Calculated properties

crystal & space group & case & functional & vacuum work function [eV] \\
\hline
Nb1 Ta6 & C2/m, No. 12 & (100) surface plane, t$_{film}$ = 5.1 Å & HSE03 & 4.10 \\